compound; symmetry; system; functional; remark; cleavage energy [J m⁻²]
MoSeTe; R3m; sheet, 2 layers; MACE-MPA-0+D3(BJ) (machine-learned potential); -; 0.61
rhombohedral GaInSe2; R3m; free-standing 2D crystal, 1 monolayer; PBE+D3(BJ); -; 0.31
monoclinic NbS2Cl2; C2/m; free-standing 2D crystal, 1 monolayer; PET-OMAD-S+D3(BJ) (machine-learned potential); -; 0.43
rhombohedral GaInSSe; R3m; free-standing 2D crystal, 4-layer; PET-OMat-S+D3(BJ) (machine-learned potential); -; 0.30
monoclinic PtSnS4; P2/m; free-standing 2D crystal, 1 monolayer; PBE+D3(BJ); -; 0.42
Sb4As3Br3; C2/m; sheet, 1 layer; PBE+D3(BJ); -; 0.37
trigonal Ga2TeSe; P3m1; free-standing 2D crystal, 3-layer; PET-OMat-S+D3(BJ) (machine-learned potential); -; 0.31
MoSn2S6; C2/m; sheet, 2 layers; vdW-DF; -; 0.20
vulcanite (copper(II) telluride); -; free-standing 2D crystal, 2-layer; PBE+D3; -; 0.46
tetragonal SnPbO2; P4mm; free-standing 2D crystal, 4-layer; DFT-LDA; -; 0.77
hexagonal boron nitride; P-6m2; free-standing 2D crystal, 2-layer; DFT-LDA; -; 0.16
Fe2PCl; P4mm; sheet, 3 layers; r2SCAN+rVV10; doubtful; 0.48